Calculated properties

Calculations on orthorhombic Rh<sub>5</sub>Cd<sub>2</sub>SiB<sub>2</sub> (No. 47) with r2SCAN yield a density of 9.88 g/cm³, an energy above competing phases of 123 meV/atom, a cohesive energy of 5.01 eV/atom and a states at Fermi level of 0.39 per eV per atom.